formula & system & functional & remark & result \\
\hline
Mn(SiCl3)(CO)5 in solid form & molecular crystal, sp. gr. P21/c, Z(primitive) = 8 & r²SCAN+rVV10//rev-vdW-DF2 & the same calculation in rev-vdW-DF2 missed its lab check on differences between like compounds; melting and decomposition are ignored; a very soft mode may overstate the entropy and pressure & log10 VP (Pa, 25 °C) 0.2 \\
solid Zr2(C6H15NSi)2(NMe2)4 (C6H15NSi has SMILES CC[Si]([N-2])(CC)CC) & molecular solid in P21/c, primitive cell of 2 formula units, assumed to pack like the corresponding titanium compound & rev-vdW-DF2 & this method missed its lab check on differences between like compounds; melting and decomposition are ignored; this method overstates metal-organics' vapor pressures, on average over tenfold; this functional's sublimation energies depend on the pseudopotentials & log10 VP (Pa, 25 °C) -7.0; log10 VP (Pa, 150 °C) 0.5; log10 VP (Pa, 200 °C) 2.4; log10 VP (Pa, 250 °C) 3.9; T_subl at p_sat = 1 Torr 466 K \\